Simulation summary

Sr2IrPtO6 in P-3m1
functional: MS-PBEl
remark: doubtful: it includes the strain energy of another functional's geometry
heat of formation: -1.38 eV atom⁻¹

Y4Sb3Bi in Cmmm
functional: PET-OMat-S (machine-learned potential)
heat of formation: -1.09 eV atom⁻¹

HfTaSi2C4 in P3m1
functional: LAK
heat of formation: -0.10 eV atom⁻¹

Ca3Ta2O3S4 in P6_3
functional: vdW-DF-cx
remark: doubtful: it includes the strain energy of another functional's geometry
heat of formation: -2.25 eV atom⁻¹

Hf2V2C3N in R-3m
functional: r2SCAN+SOC
heat of formation: -1.02 eV atom⁻¹

MgTiF6 in R-3
functional: SevenNet-l3i5 (machine-learned potential)
remark: doubtful
heat of formation: -3.53 eV atom⁻¹

Ti2Fe2RhPdAl2 in P-4m2
functional: PBEsol
heat of formation: -0.69 eV atom⁻¹

ScIrFeB2 in I-4m2
functional: MACE-MPA-0 (machine-learned potential)
heat of formation: -0.56 eV atom⁻¹